Calculated properties

r²SCAN gives Ni-Si divacancy in Ni3Si in Pm-3m (remark: not checked against measurements; uses lower magnetic states in which it wasn't relaxed) a migration volume of 2.3 Å³, a Vineyard attempt frequency of 1.2 THz and a magnitude of the saddle's imaginary frequency of 4.3 THz.
transition-state theory on optB88-vdW//r²SCAN+rVV10 gives RuO4 adsorbed on a full inhibitor layer of methanethiol (bound by MeSH → CH3S* + ½ H2; 6.1 per nm²) on clean (111) facet of Cu (supercell area 1.48 nm², p_gas = 10 Pa) (remark: not checked against measurements; the adsorbed precursor is ionized, so this holds only at about one per cell; with estimated vibrations) a log10 of the equilibrium fractional coverage by the intact molecule, ignoring reactions (250 °C) of -3.2.
rev-vdW-DF2//r²SCAN+rVV10 gives the reaction GaCl3 → GaCl2* + Cl* at a full inhibitor layer of (dimethylamino)trimethylsilane (bound by SiMe3(NMe2) → SiC5H14N* + ½ H2; 2.0 per nm²), less one molecule per cell, on clean (110) facet of Mo (1.54 nm² supercell) (remark: not checked against measurements; other bonds change too) a reaction energy (from the separated reactants to the adsorbed products) of -4.93 eV.
r²SCAN+rVV10 gives one Cd atom on free-standing monolayer 1H-WSe2 with one W vacancy (where it lands from above) a Bader charge of Cd of 0.81 e, a Hirshfeld moment of Cd of 0.05 μB, a net spin moment of 2 μB and a shortest Cd-Se distance of 2.71 Å.